Computed values

We ran r2SCAN meta-GGA on an O atom (bonded to 2 In and 2 Zn; 2.17 Å from the defect) at interstitial H (charge -1; as H on metal; nearest metals In at 1.8 Å, Zn at 1.9 Å, Zn at 2.1 Å, Zn at 2.3 Å and In at 3.2 Å) in amorphous InGaZnO4 (cooled at 3 K/ps) (remark: not checked against measurements; a learned potential made the glass; usually not the lowest form at this charge; includes a lasting rearrangement of the glass; without the cell's charged background, about 0.2 eV higher per unit of positive charge; with the core hole its sign may differ) and found that its initial-state O 1s binding-energy shift (relative to its element's mean in the defect-free film) is -0.24 eV and its initial-state O 1s binding-energy shift (relative to the same atom without the defect) is -0.12 eV.